Task: estimate the G0W0 with spin-orbit coupling result for lutetium orthotantalate [I4₁/a, no. 88].
Answer: calculated band gap 6.50 eV